DFT results

## BaBi2Al2O7 (space group R32, #155)
HSE06 results
formation energy: -2.29 eV per atom